First-principles data

In₂MgSe₄ in P4̄2m, Se-site Sb, 1/16 substitution by DFT (LDA) -> total magnetization of the cell 1 μB, largest on-site spin moment 0.264 μB
K2LiBO3 in P1, P substituting for O (site 3 of 3), 1 in 18 by AK13 -> total magnetization of the cell 1 μB, largest on-site spin moment 0.370 μB
Cd3InAlO6 in R3m, neutral Cd vacancy (site 1 of 3), 33-atom cell by AM05 -> total magnetization of the cell 2 μB, largest on-site spin moment 0.467 μB
beta-InSe in P6₃/mmc, In-site Nb, 1/16 substitution by DFT-PBEsol (remark: doubtful: the moment doesn't fit the electron count, so bands are partly filled on this k-mesh) -> total magnetization of the cell 1.867 μB, largest on-site spin moment 1.730 μB